## N2H4(ads) → NH2NH(ads) + H(ads) on Mo(110) at a (CH3)3CN precoverage of 1.7 nm⁻², 1.75 nm² cell
optB88-vdW//rev-vdW-DF2 results
remark: the same calculation in rev-vdW-DF2 missed its lab check on clean surfaces' barriers
forward activation barrier from the adsorbed reactant: 0.57 eV
transition-state energy relative to the separately adsorbed products: 1.91 eV

## the reaction Ru(C2H5)Cp(CO)2* → Ru(cyclo[CCHCHCHCH])(C2H5)(CO)2* + H* on Ru(0001) precovered with 1.9 (Cp) per nm², 1.59 nm² cell
rev-vdW-DF2 results
remark: this method missed its lab check on clean surfaces' barriers
forward activation barrier from the adsorbed reactant: 0.23 eV
apparent activation barrier, referenced to the gas-phase reactant: -2.57 eV
change in transition-state energy from the clean surface, with both energies relative to the gas: 0.05 eV

## the reaction AlH3(N(CH3)3)* → AlH3* + N(CH3)3* on Al/Ni-terminated NiAl(110) precovered with 2.4 acac per nm², 1.64 nm² cell, acac: acetylacetonate
optB88-vdW//rev-vdW-DF2 results
remark: the same calculation in rev-vdW-DF2 missed its lab check on clean surfaces' barriers
forward activation barrier from the adsorbed reactant: 0.50 eV
apparent activation barrier, referenced to the gas-phase reactant: -1.28 eV

## decomposition of adsorbed Ta(CH3C(CH2)CH3)Br4 into adsorbed TaBr4 and adsorbed CH3C(CH2)CH3 on the Al-terminated (110) surface of Al3Ta
optB88-vdW//rev-vdW-DF2 results
remark: the same calculation in rev-vdW-DF2 missed its lab check
forward activation barrier from the adsorbed reactant: 0.38 eV

## loss of one H atom from adsorbed CH3NC to the Ir(111) surface, leaving CH2NC* and H*
RPBE//rev-vdW-DF2 results
forward activation barrier from the adsorbed reactant: 1.32 eV

## surface reaction CH3CH2CH3* → CH3CH2CH2* + H* on the Al-terminated γ-TiAl(110) surface
rev-vdW-DF2 results
remark: this method missed its lab check
forward activation barrier from the adsorbed reactant: 1.49 eV
apparent activation barrier, referenced to the gas-phase reactant: 1.23 eV

## the reaction CoO* → Co* + O* on Co(0001)
RPBE//rev-vdW-DF2 results
remark: the saddle has no imaginary mode on a rigid slab
forward activation barrier from the adsorbed reactant: 0.07 eV

## the reaction WO(OH)Cl2* → WOCl2* + OH* on W(110)
rev-vdW-DF2 results
remark: this method missed its lab check; further bonds break past the saddle
forward activation barrier from the adsorbed reactant: 0.68 eV

## fragmentation of adsorbed SiBrCH3 into CH3 and SiBr adspecies on Si-terminated t-WSi2(112)
rev-vdW-DF2 results
remark: this method missed its lab check; a much lower path may exist
forward activation barrier from the adsorbed reactant: 1.31 eV

## loss of one H atom from adsorbed CH3NC(CH3)NCH2 to the Rh(111) surface, leaving CH3NC(CH3)NCH* and H*
optB88-vdW//rev-vdW-DF2 results
remark: the same calculation in rev-vdW-DF2 missed its lab check
forward activation barrier from the adsorbed reactant: 0.73 eV
apparent activation barrier, referenced to the gas-phase reactant: -2.26 eV

## formation of SiI2* and an adsorbed bromine atom from SiBrI2* on silicon-terminated C49-type TiSi2(021) (Miller indices for a < c < b)
RPBE//rev-vdW-DF2 results
remark: the surface itself rearranges; an adsorbate has partly split; the barrier may be far too high, as the path may not begin at the reactant's lowest pose; an earlier saddle may be higher
forward activation barrier from the adsorbed reactant: 0.23 eV

## the reaction cyclo[CH(Si)CHCHCHCH]* → (Cp)* + Si* on Ni-terminated δ-Ni2Si(100) (axes b < a < c)
r²SCAN+rVV10//rev-vdW-DF2 results
remark: the same calculation in rev-vdW-DF2 missed its lab check
forward activation barrier from the adsorbed reactant: 0.78 eV

## reaction Mo((CH3)3CN)2(N(CH3)2)* → Mo((CH3)3CN)(N(CH3)2)* + (CH3)3CN* on Si-terminated hexagonal MoSi2(10-11)
optB88-vdW//rev-vdW-DF2 results
remark: the same calculation in rev-vdW-DF2 missed its lab check
forward activation barrier from the adsorbed reactant: 0.74 eV

## the reaction Si(CH3)3* → Si(CH3)2* + CH3* on Cu(111)
optB88-vdW//rev-vdW-DF2 results
remark: the same calculation in rev-vdW-DF2 missed its lab check; only an estimate, as no saddle converged
forward activation barrier from the adsorbed reactant: 1.15 eV

## I loss from Ta(NH3)I3* to give Ta(NH3)I2* and I* on the N-terminated (10-11) facet of epsilon-TaN
r²SCAN+rVV10//rev-vdW-DF2 results
remark: the same calculation in rev-vdW-DF2 missed its lab check; the saddle has no imaginary mode on a rigid slab
forward activation barrier from the adsorbed reactant: 0.04 eV

## cyclo[CH2CH2CH2CH2CH2](ads) → cyclo[CH2CH2CH2CH2CH](ads) + H(ads) over Si-terminated CoSi2 (111)
rev-vdW-DF2 results
remark: this method missed its lab check
forward activation barrier from the adsorbed reactant: 1.06 eV
apparent activation barrier, referenced to the gas-phase reactant: 0.66 eV

## CH3Cl(ads) → CH3(ads) + Cl(ads) on Al3Sc(111) with mixed Al/Sc termination
optB88-vdW//rev-vdW-DF2 results
remark: the same calculation in rev-vdW-DF2 missed its lab check
forward activation barrier from the adsorbed reactant: 0.52 eV
apparent activation barrier, referenced to the gas-phase reactant: -0.12 eV

## cyclo[CH(SiCl3)CHCHCHCH]* ⟶ (Cp)* + SiCl3* on NiSi(111) with mixed Ni/Si termination
r²SCAN+rVV10//rev-vdW-DF2 results
remark: the same calculation in rev-vdW-DF2 missed its lab check
forward activation barrier from the adsorbed reactant: 1.52 eV
apparent activation barrier, referenced to the gas-phase reactant: -0.75 eV

## reaction AlCpCl2* → AlCpCl* + Cl* on Al/Co-terminated CoAl(110)
optB88-vdW//rev-vdW-DF2 results
remark: the same calculation in rev-vdW-DF2 missed its lab check
forward activation barrier from the adsorbed reactant: 0.10 eV
apparent activation barrier, referenced to the gas-phase reactant: -2.90 eV

## the reaction Al(Me-amd)(C2H5)* → Al(C2H5)* + Me-amd* on Al/Ir-terminated IrAl(110), Me-amd: N,N'-dimethylacetamidinate
RPBE//rev-vdW-DF2 results
remark: the saddle has no imaginary mode on a rigid slab
forward activation barrier from the adsorbed reactant: 0.11 eV

## dissociation of adsorbed MoO(NH)(OH) into adsorbed MoO(OH)N and H on Mo/N-terminated β-Mo2N(001)
r²SCAN+rVV10//rev-vdW-DF2 results
remark: the same calculation in rev-vdW-DF2 missed its lab check
forward activation barrier from the adsorbed reactant: 0.94 eV

## Ta(CH3)2(a) → Ta(CH3)(a) + CH3(a) at the Si-terminated TaSi2(10-12) surface
r²SCAN+rVV10//rev-vdW-DF2 results
remark: the same calculation in rev-vdW-DF2 missed its lab check
forward activation barrier from the adsorbed reactant: 0.28 eV

## the reaction Ti(NH2)F4* → Ti(NH)F4* + H* on N/Ti-terminated TiN(100)
RPBE//rev-vdW-DF2 results
forward activation barrier from the adsorbed reactant: 1.38 eV